Calculated properties

## hexagonal SrSi2 (P6/mmm)
GGA-PBE results
lowest optical phonon at the zone centre (negative if imaginary): 30.57 cm⁻¹

## trigonal ZnMg2S3 (P3m1)
MACE-MPA-0 (machine-learned potential) results
lowest optical phonon at the zone centre (negative if imaginary): 64.08 cm⁻¹

## monoclinic PdP2 (C2/c)
GGA-PBE results
lowest optical phonon at the zone centre (negative if imaginary): 115.4 cm⁻¹

## tetragonal AlTi (P4/nmm), uniaxial strain ε = -0.5% along [100]
MEAM (force field) results
lowest optical phonon at the zone centre (negative if imaginary): 90.17 cm⁻¹

## PbBi2Te4 (I-4m2)
GGA-PBE results
lowest optical phonon at the zone centre (negative if imaginary): -66.83 cm⁻¹

## orthorhombic TiSiO4 (Cmmm)
rigid-ion Morse (force field) results
lowest optical phonon at the zone centre (negative if imaginary): 38.53 cm⁻¹

## rhombohedral Zn3Cd2S3Se2 (R3m)
Stillinger-Weber (force field) results
lowest optical phonon at the zone centre (negative if imaginary): 47.19 cm⁻¹

## NbMoN2 (P-6m2), at 10 GPa
MACE-MPA-0 (machine-learned potential) results
lowest optical phonon at the zone centre (negative if imaginary): 184.2 cm⁻¹

## monoclinic SnSi2GeO8 (C2)
GGA-PBEsol results
lowest optical phonon at the zone centre (negative if imaginary): 65.09 cm⁻¹

## trigonal ZnSiN2 (P3m1)
revPBE+D3(BJ) results
lowest optical phonon at the zone centre (negative if imaginary): 165.1 cm⁻¹

## TiCo2Hg (Fm-3m)
GGA-PBE results
lowest optical phonon at the zone centre (negative if imaginary): 183.3 cm⁻¹

## hexagonal TiSiC2 (P63mc), uniaxial strain ε = -3% along [1-100]
SevenNet-l3i5 (machine-learned potential) results
lowest optical phonon at the zone centre (negative if imaginary): 80.60 cm⁻¹